DFT results

MgIr2Sn2 (P-3m1) was studied in PET-OMat-S (machine-learned potential), where its shear modulus (Hill average) equals 51.63 GPa, its Young's modulus (Hill average) equals 135.2 GPa, its elastic constant C11 equals 172.2 GPa, its elastic constant C12 equals 80.66 GPa, its elastic constant C13 equals 81.89 GPa and its elastic constant C33 equals 241.7 GPa.
BaSrIr2 (Pmc21) was studied in PET-OMat-S (machine-learned potential), where its shear modulus (Hill average) equals 19.17 GPa, its Young's modulus (Hill average) equals 51.43 GPa, its highest zone-centre vibration of the computed cell equals 250.3 cm⁻¹, its energy of mixing from BaIr and SrIr in the Pnma structure equals 11.80 meV/atom, its Poisson's ratio (Hill average) equals 0.342 and its longitudinal speed of sound in a polycrystal equals 3.079 km/s.
Within PET-OMat-S (machine-learned potential), orthorhombic Zr4N (Cmce) is found to have a shear modulus (Hill average) of 44.84 GPa, a Young's modulus (Hill average) of 118.9 GPa, a Poisson's ratio (Hill average) of 0.325, a longitudinal speed of sound in a polycrystal of 5.175 km/s, a transverse speed of sound in a polycrystal of 2.633 km/s and an elastic Debye temperature of 326.6 K.
Ni6Au2Sn4BiSb (P1) was studied in PET-OMat-S (machine-learned potential), where its shear modulus (Hill average) equals 36.45 GPa, its Young's modulus (Hill average) equals 97.68 GPa, its highest zone-centre vibration of the computed cell equals 237.0 cm⁻¹, its energy of mixing from Ni3AuSn2Sb and Ni3AuSn2Bi in the Cm structure equals 0.648 meV/atom, its Poisson's ratio (Hill average) equals 0.340 and its longitudinal speed of sound in a polycrystal equals 3.835 km/s.
Within DFT-HSE06, RaTe (Fm-3m) is found to have a shear modulus (Hill average) of 16.03 GPa, a Young's modulus (Hill average) of 40.45 GPa, an elastic constant C11 of 66.48 GPa, an elastic constant C12 of 9.28 GPa, an elastic constant C44 of 10.65 GPa and a Poisson's ratio (Hill average) of 0.262.
rhombohedral Sc4NiCu2Ga (R-3m) was studied in PET-OMat-S (machine-learned potential), where its shear modulus (Hill average) equals 39.07 GPa, its Young's modulus (Hill average) equals 102.3 GPa, its elastic constant C11 equals 147.2 GPa, its elastic constant C12 equals 70.23 GPa, its elastic constant C13 equals 50.82 GPa and its elastic constant C33 equals 164.8 GPa.
Mg8Ru3RhIr2Au2 (Pm) was studied in PET-OMAD-S (machine-learned potential), where its shear modulus (Hill average) equals 57.93 GPa, its Young's modulus (Hill average) equals 150.6 GPa, its highest zone-centre vibration of the computed cell equals 333.4 cm⁻¹, its energy of mixing from Mg4Rh2IrAu and Mg4Ru2IrAu in the R-3m structure equals -2.440 meV/atom, its Poisson's ratio (Hill average) equals 0.300 and its longitudinal speed of sound in a polycrystal equals 4.617 km/s.
Within MACE-MPA-0 (machine-learned potential), Hf3Ru4Al (Pmmm) is found to have a shear modulus (Hill average) of 105.8 GPa, a Young's modulus (Hill average) of 272.1 GPa, a Poisson's ratio (Hill average) of 0.286, a longitudinal speed of sound in a polycrystal of 5.327 km/s, a transverse speed of sound in a polycrystal of 2.918 km/s and an elastic Debye temperature of 383.2 K.